AlF3(ads) on Mo(321)
functional: rev-vdW-DF2
shortest adsorbate-to-substrate Al–Mo bond distance: 2.76 Å
shortest adsorbate-to-substrate F–Mo bond distance: 2.16 Å
longest aluminum-fluorine bond length in the adsorbate: 1.81 Å